Computed values

At the r²SCAN+rVV10 level, a single Nb adatom at an A step (with a square microfacet) of Ru(0001) (remark: the slab's magnetism may be an artefact) shows a ΔE(terrace → step foot) of -1.160 eV.

At the RPBE level, a single In adatom at an A step (with a square microfacet) of Ni(111) shows a ΔE(terrace → step foot) of -0.478 eV.